Simulation summary

r²SCAN gives Si substituting for Al at the Σ3 (112)[1-10] symmetric tilt grain boundary in CsCl-type NiAl (substituting on the most open Al site, one solute atom per 0.80 nm²) (remark: not checked against measurements) an energy of the segregated solute minus that of the solute on a substitutional site in bulk NiAl of 0.03 eV.
RPBE predicts that Si substituting for Ni at the coincidence interface of NiAl(110) with O-terminated α-quartz SiO2(0001) (one solute atom per 1.74 nm², matched at 15:8 surface cells, rotated by 30°, SiO2 strained by 2.9% and 0.8%) (remark: not checked against measurements; an idealized interface, with no sites tried inside the SiO2; the partner has distorted) has an E_seg at the most stable segregation site, relative to a substitutional site in bulk NiAl (negative if bound) of -3.01 eV.
r²SCAN gives P substituting for Al at the coincidence interface of NiAl(110) with Ta-terminated WC-type TaN(0001) (substituting on the most compressed Al site, one solute atom per 1.51 nm², matched at 13:20 surface cells, rotated by 16.1°, TaN strained by 1.5% and -0.6%) (remark: not checked against measurements; an idealized interface, with no sites tried inside the TaN) an energy of the segregated solute minus that of the solute on a substitutional site in bulk NiAl of -1.70 eV.
RPBE predicts that Ni replacing Al at the coincidence interface between NiAl(110) and Ru(0001) (one antisite atom per 0.93 nm², matched at 8:15 surface cells, rotated by 30°, Ru strained by -0.2% and -2.2%) (remark: not checked against measurements; an idealized interface, with no sites tried inside the Ru) has an E_seg at the most stable segregation site, relative to a substitutional site in bulk NiAl (negative if bound) of -0.18 eV.